First-principles data

The (100) surface of LaRhSiN in P4/nmm (7.9 Å film) was studied in LDA, where its work function Φ equals 3.50 eV.